First-principles data

crystal, space group, functional, remark, formation energy per atom [eV per atom]
K2AlF6, P-3m1, SevenNet-l3i5 (machine-learned potential), -, -2.92
AlPtF6, "C2/m, No. 12", r²SCAN, doubtful: it includes the strain energy of another functional's geometry, -2.42
ordered Sn0.6Si0.4, "Imm2, No. 44", HSE, -, 0.15
Ba2SnTe3, P-3m1, rev-vdW-DF2, -, -1.29
CuMoVTa, "F-43m, No. 216", PET-OMat-S (machine-learned potential), -, 0.13
CdMg5S3Se3, "Pmm2, No. 25", r²SCAN, -, -1.41
half-Heusler AlLiGe, -, DFT-LDA, -, -0.35
MoZn3N4, "I-42m, No. 121", PET-OMat-S (machine-learned potential), -, -0.26
PbHg2S3, Cc, SOGGA, doubtful: it includes the strain energy of another functional's geometry, -0.18
Al7As3Sb4, R3m, DFT-LDA, doubtful: it includes the strain energy of another functional's geometry, -0.24
ordered In0.75Ga0.25Bi, "I-42m, No. 121", PET-OMAD-S (machine-learned potential), -, 0.05
Ir3Ru, "Cmmm, No. 65", r²SCAN, -, -0.03
PdLi2F3Cl, "Amm2, No. 38", GGA-PBEsol, -, -1.87
Zr2Se, "P63/mmc, No. 194", MACE-MPA-0 (machine-learned potential), -, -0.85
PbBaF4, "P4/mmm, No. 123", GGA-PBEsol, -, -3.14
AlCs2Cl5, "P4/mmm, No. 123", PBEsol+D3(BJ), -, -2.16
NiC2N2SeS, "Cm, No. 8", r2SCAN+rVV10, -, 0.13
Ga2Cu3Y, "Cmmm, No. 65", DFT-LDA, doubtful: it includes the strain energy of another functional's geometry, -0.41
SnAuAg, "R-3m, No. 166", BEEF-vdW, doubtful: it includes the strain energy of another functional's geometry, 0.00
Mg3SeS2, Cmcm, r²SCAN, -, -1.58
ZnNbSc2, "P4/mmm, No. 123", HSE, -, -0.11
Mo3Ta, "Cmcm, No. 63", MACE-MPA-0 (machine-learned potential), -, -0.12
Mo3TiSe2Te6, "P3m1, No. 156", LAK, doubtful: it includes the strain energy of another functional's geometry, -0.41
ordered Ga0.2Al0.8Sb, "I-4, No. 82", PET-MAD-S 1.6 (machine-learned potential), -, -0.26